r2SCAN+rVV10 predicts that a bilayer of WSSe (S-W-Se from the bottom) on WSSe (Se-W-S from the bottom) in AbA BcB stacking (under a vertical pressure of 1 GPa, sites lettered from the bottom, anions in capitals) (remark: not checked against measurements) has a van der Waals gap (distance between facing atomic planes) of 2.978 angstrom, an out-of-plane potential difference (top minus bottom, in vacuum) of -80.5 mV, an interlayer shear phonon frequency with the layers treated as rigid of 18.3 cm^-1, an out-of-plane rigid-layer mode frequency of 32.5 cm^-1, a splitting between the two highest valence bands at K of 86 meV and a difference in mean electrostatic potential at the atomic sites (upper layer minus lower) of -79.7 mV. rev-vdW-DF2 gives a HfSSe (S-Hf-Se from the bottom) on SnS₂ bilayer in AbC AbC stacking (atomic planes listed from the bottom, A/B/C for anions, layers strained to share one in-plane unit cell) (remark: not checked against measurements; sensitive to the choice of valence shells) a van der Waals gap (distance between facing atomic planes) of 2.940 angstrom. r2SCAN+rVV10 predicts that a bilayer of WSiGeN4 (N-Ge-N-W-N-Si-N from the bottom) on WSiGeN4 (N-Si-N-W-N-Ge-N from the bottom) in AbBcBbA BaAcAaB stacking (stacking sequence read from the bottom up, capital letters denote anions) (remark: not checked against measurements) has a van der Waals gap (distance between facing atomic planes) of 2.779 angstrom, an interlayer shear phonon frequency with the layers treated as rigid of 20.0 cm^-1 and an out-of-plane rigid-layer mode frequency of 30.0 cm^-1. r2SCAN+rVV10 predicts that a bilayer of GaSe-type GaInS2 (S-In-Ga-S from the bottom) on SnS2 in AbC AbbA stacking (atomic planes listed from the bottom, A/B/C for anions, layers strained to share one in-plane unit cell) (remark: not checked against measurements) has a van der Waals gap (distance between facing atomic planes) of 3.074 angstrom, an out-of-plane potential difference (top minus bottom, in vacuum) of 439.8 mV, an interlayer shear phonon frequency with the layers treated as rigid of 16.2 cm^-1, an out-of-plane rigid-layer mode frequency of 29.0 cm^-1 and a net number of electrons transferred per unit area from the lower layer to the upper layer of -0.30 ×10¹² cm⁻². r2SCAN+rVV10 predicts that a bilayer of BiTeI (Te-Bi-I from the bottom) in AbC AbC stacking (stacking sequence read from the bottom up, capital letters denote anions) has a van der Waals gap (distance between facing atomic planes) of 3.290 angstrom, an interlayer shear phonon frequency with the layers treated as rigid of 11.6 cm^-1 and an out-of-plane rigid-layer mode frequency of 20.5 cm^-1. rev-vdW-DF2 gives a parallel bilayer of GaSe-type AlSe on GaSe in AbbA BccB stacking (sites lettered from the bottom, anions in capitals, strained to a common lattice) (remark: not checked against measurements; sensitive to the choice of valence shells) a van der Waals gap (distance between facing atomic planes) of 3.246 angstrom. rev-vdW-DF2 gives a bilayer of GaSe-type GaInS2 (S-In-Ga-S from the bottom) on GaSe in AbbA BaaB stacking (atomic planes listed from the bottom, A/B/C for anions, layers strained to share one in-plane unit cell) (remark: not checked against measurements; sensitive to the choice of valence shells) a van der Waals gap (distance between facing atomic planes) of 3.137 angstrom. rev-vdW-DF2 predicts that a two-layer CdCl₂ slab with parallel orientation and AbC-AbC stacking order (stacking sequence read from the bottom up, capital letters denote anions) (remark: not checked against measurements) has a van der Waals gap (distance between facing atomic planes) of 2.956 angstrom, an interlayer shear phonon frequency with the layers treated as rigid of 16.3 cm^-1 and an out-of-plane rigid-layer mode frequency of 30.6 cm^-1. rev-vdW-DF2 gives a bilayer of H-WSeTe (Se-W-Te from the bottom) on H-WSeTe (Te-W-Se from the bottom) in AbA BcB stacking (sites lettered from the bottom, anions in capitals) (remark: not checked against measurements; sensitive to the choice of valence shells) a van der Waals gap (distance between facing atomic planes) of 3.102 angstrom. optB86b-vdW predicts that a parallel bilayer of GaSe-type AlSe in AbbA BccB stacking (stacking sequence read from the bottom up, capital letters denote anions) (remark: not checked against measurements; sensitive to the choice of valence shells) has a van der Waals gap (distance between facing atomic planes) of 3.278 angstrom. rev-vdW-DF2 gives a parallel-oriented AlS-on-PtS₂ heterobilayer (GaSe-type AlS), AbC-AbbA (atomic planes listed from the bottom, A/B/C for anions, layers strained to share one in-plane unit cell) (remark: not checked against measurements) a van der Waals gap (distance between facing atomic planes) of 2.980 angstrom, an out-of-plane potential difference (top minus bottom, in vacuum) of 275.9 mV, an interlayer shear phonon frequency with the layers treated as rigid of 21.7 cm^-1 and an out-of-plane rigid-layer mode frequency of 33.6 cm^-1. LDA gives a bilayer of MoSiGeN4 (N-Si-N-Mo-N-Ge-N from the bottom) in AbBcBbA BaAcAaB stacking (stacking sequence read from the bottom up, capital letters denote anions) (remark: not checked against measurements) a van der Waals gap (distance between facing atomic planes) of 2.777 angstrom, an out-of-plane potential difference (top minus bottom, in vacuum) of -1132.6 mV, an interlayer shear phonon frequency with the layers treated as rigid of 24.1 cm^-1 and an out-of-plane rigid-layer mode frequency of 30.4 cm^-1.